DFT results

demicheleite-(Cl) (bismuth thiochloride), Sb_S center, substituted fraction x = 1/8; PBE+D3; net spin moment of the cell: 0.999 μB; largest spin moment on one atom: 0.388 μB
tripotassium phosphide in P6_3/mmc, hexagonal, V_P[0] center, calculated in a cell of 24 atoms; HSEsol (remark: doubtful); net spin moment of the cell: 0.500 μB; largest spin moment on one atom: 0.013 μB